First-principles data

Calculations on Mg2Ir5SnSi2 [P4/mbm] with DFT (r2SCAN) yield a worst-axis ρ0λ of 34.7 ×10⁻¹⁶ Ω m².